{"compound": "Cd2ZnHg3S5Te", "space_group": "P1", "method": "LDA", "remark": "doubtful: it includes the strain energy of another functional's geometry", "alloy formation enthalpy from the P3 parent compounds Cd2Zn4S5Te and Cd2Hg4S5Te [meV/atom]": -0.574}